Computed values

Task: estimate the r²SCAN result for Li4PmDy3Se8 (space group R-3m, no. 166).
Answer: hole mass (in the ab plane) 1.9 m_e and hole mass (along c) 0.35 m_e

Task: estimate the r2SCAN+rVV10 result for Cs3CdGe2Br9 (space group P-3m1, no. 164).
Answer: hole mass (in the ab plane) 0.67 m_e and hole mass (along c) 0.35 m_e

Q: What does r2SCAN+rVV10 give for (NH4)2TiF6 (ammonium hexafluorotitanate) (space group P-3m1, no. 164)?
A: The hole mass (in the ab plane) is 16 m_e and the hole mass (along c) is 21 m_e.

Task: estimate the r2SCAN+rVV10 result for Cs2PtBr2Cl4 (space group I4/mmm, no. 139).
Answer: hole mass (in the ab plane) 4.3 m_e and hole mass (along c) 2.0 m_e

Q: What does r2SCAN+rVV10 give for Sr6N2Te3 (space group I4/mmm, no. 139)?
A: The hole mass (in the ab plane) is 0.95 m_e and the hole mass (along c) is 3.4 m_e.

Task: estimate the r²SCAN result for SrAgP (space group P6_3/mmc, no. 194).
Answer: hole mass (in the ab plane) 0.14 m_e and hole mass (along c) 0.94 m_e

Task: estimate the r2SCAN+rVV10 result for KPb2InCl6 (space group R3, no. 146).
Answer: hole mass (in the ab plane) 3.4 m_e and hole mass (along c) 1.8 m_e

Q: What does r2SCAN+rVV10 give for PmAcS3 (space group Pnma)?
A: The hole mass (along a) is 1.0 m_e, the hole mass (along b) is 1.2 m_e and the hole mass (along c) is 1.4 m_e.

Task: estimate the r²SCAN result for Ca3CdON2 (space group P4/mmm, no. 123).
Answer: hole mass (in the ab plane) 0.68 m_e and hole mass (along c) 2.9 m_e

Q: What does r2SCAN+rVV10 give for Tl2ICl (space group R3m, no. 160)?
A: The hole mass (in the ab plane) is 0.47 m_e and the hole mass (along c) is 0.35 m_e.

Task: estimate the r²SCAN result for LaSbO2Se (space group Cmcm, no. 63).
Answer: hole mass (along a) 0.55 m_e, hole mass (along c) 2.1 m_e and hole mass (along b) 3.2 m_e

Task: estimate the r2SCAN+U result for Li4MnNb2WO12 (space group P1, no. 1).
Answer: hole mass (at 15° from [1−10]) 2.9 m_e, hole mass (at 18° from [110]) 5.2 m_e and hole mass (normal to the ab plane) 38 m_e